Simulation summary

optB86b-vdW on r²SCAN geometries predicts that Ni migration by the interstitial mechanism in NbB2 in P6/mmm (remark: not checked against measurements) has a migration barrier within the (001) plane of 2.31 eV, a barrier to long-range 3D migration of 2.51 eV, a highest saddle-point energy along the Ni diffusion path relative to bulk Ni of 6.85 eV, a true interstitial energy above the ground-state configuration on a host lattice site of 2.12 eV and an Em for the direct interstitial mechanism, solute never residing on a host site of 0.20 eV.

PBEsol on r²SCAN geometries predicts that Ta_i diffusion in RuSi in #221 (remark: not checked against measurements; a lower path may be missing) has a barrier to long-range 3D migration of 2.58 eV, a highest saddle-point energy along the Ta diffusion path relative to bulk Ta of 9.65 eV and an Em for the direct interstitial mechanism, solute never residing on a host site of 1.20 eV.

r²SCAN gives diffusion of the O self-interstitial along the (120) twin boundary in monoclinic HfO2 (charge -2) (remark: this method missed its lab check; no finite-size charge correction; may depend on the cell's width) an in-plane hopping barrier perpendicular to [001] of 1.37 eV and an excess migration barrier over bulk for the easiest direction of 0.07 eV.

optB86b-vdW on r²SCAN geometries predicts that Pt diffusion by exchange with a vacancy in Al2Au in #225 (starting from Pt on Al's site and a vacancy of Al, whose lowest pair has Pt moved to Au's site) (remark: not checked against measurements; activation energies built on it missed their lab check) has a barrier to long-range 3D migration of 1.44 eV and an E_saddle,max (solute hops) − E_min (solute–vacancy pair) of 1.44 eV.

RPBE predicts that diffusion of the pair of substitutional W and a vacancy on Al sites along the Σ3 (111)[1-10] symmetric tilt grain boundary in CsCl-type IrAl (remark: not checked against measurements) has a [1-10] migration barrier of 1.80 eV, a [11-2] migration barrier of 1.80 eV, an excess migration barrier over bulk for the easiest direction of -1.80 eV and a migration barrier in the easiest direction minus the bulk's, plus the segregation energy of -2.49 eV.

RPBE on r²SCAN geometries gives In diffusion by exchange with a vacancy in ZrC in #225 (on Zr's site, paired with a vacancy of Zr) (remark: not checked against measurements; a lower path may be missing; activation energies built on it missed their lab check) a barrier to long-range 3D migration of 4.92 eV and an E_saddle,max (solute hops) − E_min (solute–vacancy pair) of 4.77 eV.

GGA-PBEsol predicts that diffusion of the interstitial H along the Σ3 (112)[1-10] symmetric tilt grain boundary in fluorite CoSi2 (remark: not checked against measurements) has a [1-10] migration barrier of 0.40 eV, a [11-1] migration barrier of 0.82 eV, an excess migration barrier over bulk for the easiest direction of 0.10 eV and a migration barrier in the easiest direction minus the bulk's, plus the segregation energy of -0.34 eV.

PBEsol on r²SCAN geometries gives Ga diffusion by exchange with a vacancy in NiSi2 in #225 (on Si's site, paired with a vacancy of Si) (remark: not checked against measurements; an upper bound; activation energies built on it missed their lab check) a barrier to long-range 3D migration of 1.25 eV and an E_saddle,max (solute hops) − E_min (solute–vacancy pair) of 0.69 eV.